DFT results

With r2SCAN, we obtain for Sc3RuGa2AlZn2 in Amm2 an average nearest-neighbor distance around Zn (CN = 6) of 2.629 Å. Calculations on ZnCo3Te4O12 in P-1 with HSE06 (remark: not the ground state) yield an average nearest-neighbor distance around Zn (CN = 6) of 2.178 Å.